First-principles data

Crystal	Space group	System	Method	E_vac − EF [eV]
Mo3Si4	I4/mmm	(110) surface	r2SCAN meta-GGA	4.33
ordered Cu₂Te₂.₅Se₀.₅ (100)	#59	-	r2SCAN meta-GGA	5.06
ScZrTc₄ (112̄0)	#186	-	r2SCAN meta-GGA	4.15
Sn₄S₅ (130)	#87	-	r2SCAN+rVV10	4.86
Zr₅Mo (010)	#12	-	r2SCAN meta-GGA	4.00
LaPt (111)	#63	-	r2SCAN meta-GGA	2.93
LiCr₂Te₄ (100)	#12	-	r2SCAN meta-GGA	4.23
HfTaCo (111)	#127	nonmagnetic calculation	r2SCAN meta-GGA	4.07
ScWB₄ (211)	#10	-	r2SCAN meta-GGA	4.50
Ba₄CaSb₃O₁₂ (210)	#229	-	r2SCAN meta-GGA	2.87
BaOs₂Si₂ (110)	#70	-	r2SCAN meta-GGA	3.90
Ti₃Mo (112)	#71	-	r2SCAN meta-GGA	4.34
MnFe₃Ga (123̄)	#11	-	r2SCAN meta-GGA	3.78
ScZr₂N₃ (001)	#129	-	r2SCAN meta-GGA	2.09
KSc₂Te₄ (0001)	#166	-	r2SCAN meta-GGA	2.77
CaSc3O5	Cmcm	(012) surface	r2SCAN meta-GGA	3.68
TaMoAs₂ (112̄0)	#187	-	r2SCAN meta-GGA	4.47
RbBa₃O₂ (101̄)	#11	-	r2SCAN meta-GGA	2.31
TiPdPb (101)	#62	-	DFT (PBEsol)	4.14
MoTc₄BeSi₂ (211)	#140	-	r2SCAN meta-GGA	4.52
Mn₃Ni₂Zn (103)	#123	-	r2SCAN meta-GGA	4.45
ScTi₄C₄O (001)	#129	-	r2SCAN meta-GGA	1.29
YZnSi (112̄4)	#194	-	r2SCAN meta-GGA	3.78
Ta3SeS8	P21/m	(203) surface	r2SCAN+rVV10	5.57
Ta3Sb	Pm-3n	(111) surface	DFT (PBEsol)	3.98
half-Heusler LuNiBi (110)	#216	nonmagnetic calculation	r2SCAN meta-GGA	3.66
Nb₅GeSb₂ (001)	#140	-	r2SCAN+rVV10	3.94
Li4H	R-3m	(01-12) surface	r2SCAN meta-GGA	2.92
CoGa₄Al (100)	#140	nonmagnetic calculation	r2SCAN meta-GGA	4.32
ScNiIn	P-62m	(30-32) surface, no spin	DFT-LDA	4.15
Mg₂PtHg (111)	#225	-	r2SCAN meta-GGA	4.18
BaCuGe	P63/mmc	(10-13) surface	DFT (PBEsol)	2.77